According to PBE+D3(BJ), an arsenic-for-selenium substitution (site 2 of 4) in SSeW [P3m1, no. 156] (1 in 12) (remark: doubtful) has a cell spin magnetic moment of 0.249 Bohr magnetons and a maximum local spin moment of 0.033 Bohr magnetons. At the revTPSS level, a neutral Al vacancy (site 3 of 3) in GaAl3O6 [R3] (40-atom cell) shows a cell spin magnetic moment of 3 Bohr magnetons and a maximum local spin moment of 0.365 Bohr magnetons. At the GGA-PBEsol level, a neutral niobium vacancy (site 1 of 3) in ordered Ta0.25Nb0.75N [Pmm2, no. 25] (32-atom cell) (remark: doubtful) shows a cell spin magnetic moment of 0.219 Bohr magnetons and a maximum local spin moment of 0.023 Bohr magnetons. At the HSE level, a neutral silicon vacancy (next to 3 Ge and 1 Si) in ordered Ge0.25Si0.75 [P3m1, no. 156] (36-atom cell) shows a cell spin magnetic moment of 0.000 Bohr magnetons and a maximum local spin moment of 0.000 Bohr magnetons.